{"formula": "CoSi2", "sg": "No. 225", "case": "randomly located cobalt vacancy defects (V_Co), defect-to-lattice-site ratio 2.9:100, corresponding to 9% of the cobalt positions", "xc": "PBEsol", "atomic RMSD from ideal lattice sites [Å]": 0.05, "largest principal strain against the perfect crystal at equal volume (in any cell, uncertain by up to 2 points) [%]": 0.3}
{"formula": "Ta2N", "sg": "No. 164", "case": "H randomly substituted for N, defect-to-lattice-site ratio 6.1:100, corresponding to 18% of the nitrogen positions", "xc": "PBEsol", "atomic RMSD from ideal lattice sites [Å]": 0.03, "largest principal strain against the perfect crystal at equal volume (in any cell, uncertain by up to 2 points) [%]": 1.5}
{"formula": "Ru", "sg": "No. 194", "case": "Si randomly substituted for Ru, c = 12.0/100 per lattice site", "xc": "PBEsol", "atomic RMSD from ideal lattice sites [Å]": 0.08, "largest principal strain against the perfect crystal at equal volume (in any cell, uncertain by up to 2 points) [%]": 0.5}
{"formula": "Mo5Si3", "sg": "I4/mcm", "case": "randomly placed Mo vacancies, 6.2 per 100 lattice sites, or 10% of the Mo sites", "xc": "PBEsol", "atomic RMSD from ideal lattice sites [Å]": 0.09, "largest principal strain against the perfect crystal at equal volume (in any cell, uncertain by up to 2 points) [%]": 0.5}
{"formula": "OsSi", "sg": "No. 221", "case": "Os randomly substituted for Si, defect-to-lattice-site ratio 6.1:100, corresponding to 12% of the silicon positions", "xc": "PBEsol", "atomic RMSD from ideal lattice sites [Å]": 0.20, "largest principal strain against the perfect crystal at equal volume (in any cell, uncertain by up to 2 points) [%]": 2.9}
{"formula": "Cr3Si", "sg": "Pm-3n", "case": "randomly placed Cr atoms on Si sites, 6.2 per 100 lattice sites, or 25% of the Si sites", "xc": "PBEsol", "atomic RMSD from ideal lattice sites [Å]": 0.01, "largest principal strain against the perfect crystal at equal volume (in any cell, uncertain by up to 2 points) [%]": 0.0}
{"formula": "IrAl", "sg": "Pm-3m", "case": "randomly placed Cl atoms on Ir sites, 2.8 per 100 lattice sites, or 6% of the Ir sites", "xc": "PBEsol", "remark": "many defects may have changed form on relaxing", "atomic RMSD from ideal lattice sites [Å]": 0.13, "largest principal strain against the perfect crystal at equal volume (in any cell, uncertain by up to 2 points) [%]": 0.8}
{"formula": "NiSi2", "sg": "No. 225", "case": "randomly distributed O interstitials, c = 12.1/100 per lattice site", "xc": "PBEsol", "remark": "many defects may have changed form on relaxing; not fully relaxed", "atomic RMSD from ideal lattice sites [Å]": 0.34, "largest principal strain against the perfect crystal at equal volume (in any cell, uncertain by up to 2 points) [%]": 2.4, "average CN (interstitial–Si)": 2, "average CN (interstitial–Ni)": 1}
{"formula": "NiAl", "sg": "Pm-3m", "case": "antisite disorder, long-range order parameter 0.00, where 1 is ordered and 0 random", "xc": "PBEsol", "remark": "the lattice partly rebuilt itself on relaxing; a cell changed shape, which a film might not allow", "atomic RMSD from ideal lattice sites [Å]": 0.69, "largest principal strain against the perfect crystal at equal volume (in any cell, uncertain by up to 2 points) [%]": 10.8}
{"formula": "CuAl", "sg": "No. 12", "case": "atomic site-swapping disorder, S_LRO = 0.00, versus 1 for the ordered crystal and 0 for random site occupancy", "xc": "PBEsol", "remark": "the lattice partly rebuilt itself on relaxing; a cell changed shape, which a film might not allow; not fully relaxed", "atomic RMSD from ideal lattice sites [Å]": 0.86, "largest principal strain against the perfect crystal at equal volume (in any cell, uncertain by up to 2 points) [%]": 6.1}
{"formula": "Ru2Si", "sg": "Pnma", "case": "randomly placed Si vacancies, 6.2 per 100 lattice sites, or 19% of the Si sites", "xc": "PBEsol", "remark": "many defects may have changed form on relaxing; a cell changed shape, which a film might not allow; not fully relaxed", "atomic RMSD from ideal lattice sites [Å]": 0.33, "largest principal strain against the perfect crystal at equal volume (in any cell, uncertain by up to 2 points) [%]": 3.7}
{"formula": "Mo2N", "sg": "No. 141", "case": "Al randomly substituted for Mo, defect-to-lattice-site ratio 12.0:100, corresponding to 18% of the molybdenum positions", "xc": "PBEsol", "remark": "the perfect host distorts too; even the perfect host changes shape in PBEsol, so it may not keep this structure", "atomic RMSD from ideal lattice sites [Å]": 0.09, "largest principal strain against the perfect crystal at equal volume (in any cell, uncertain by up to 2 points) [%]": 2.7}